First-principles data

Compound & Space group & System & Method & ΔE_sub [eV] \\
\hline
Ti5Mo3N4 & Pmm2 & niobium substituting for molybdenum (NbMo) (site 1 of 3), 1 in 6 & PET-MAD-S 1.6 (machine-learned potential) & -0.84 \\